First-principles data

With vdW-DF3-opt1, we obtain for MgZnC [P4_222, No. 93] a computed band gap of 0.40 eV.
With HSE12, we obtain for TiTaIrNi5 [Pmm2, No. 25] ((010)-plane biaxial strain: -1.5%, cell clamped out of plane) a computed band gap of 0.00 eV.
With PBE0-1/3, we obtain for Zn3Se2Te [I-4m2, No. 119] (ε = +3% along [100], all other strain components zero) a computed band gap of 2.99 eV.
Calculations on a two-dimensional structure of Sb4SSeTe4 (uniaxial strain εxx = +1%, x ∥ shortest lattice vector) with DFT (r2SCAN) yield a computed band gap of 0.94 eV.
With DFT (LDA), we obtain for Ca8Mg5Zn [Cmmm, No. 65] (pressure: 2 GPa) a computed band gap of 0.00 eV.
With DFT (r2SCAN), we obtain for TiZrVTe6 [Cm, No. 8] (under biaxial strain of +0.8% in the (001) plane) a computed band gap of 0.00 eV.
With DFT (r2SCAN), we obtain for In2CO [R-3m, No. 166] a computed band gap of 0.00 eV.
With HSE12s, we obtain for palmierite-type Ba3P2O8 a computed band gap of 7.34 eV.
Calculations on YNiCu [Pmma, No. 51] (under biaxial strain of -1% in the (100) plane) with hybrid DFT (HSE06) yield a computed band gap of 0.00 eV.
With hybrid DFT (HSE06), we obtain for La2S2Te [I4/mmm, No. 139] a computed band gap of 1.84 eV.
Calculations on NbMoMgC [P-3m1, No. 164] (lattice fixed to that of NbMoInC) with MS0 yield a computed band gap of 0.00 eV.
With DFT-PBEsol, we obtain for Mg2IrZnO6 [R3, No. 146] (+3% shear, axes [11-20] and [0001]) a computed band gap of 0.00 eV.
With rev-vdW-DF2, we obtain for Co2Ga3 [P-3m1, No. 164] (ε_[0001] = -1%, uniaxial) a computed band gap of 0.00 eV.
With hybrid DFT (HSE06), we obtain for NaHg2GaO4 [I-42m, No. 121] a computed band gap of 1.23 eV.
Calculations on PbCdSSe [Cm] (on the lattice of PbHgSSe) with DFT (r2SCAN) yield a computed band gap of 0.94 eV.
With hybrid DFT (HSE06), we obtain for Ga2AlB2N5 [Imm2, No. 44] (+3.6% shear, axes [010] and [001]) a computed band gap of 4.20 eV.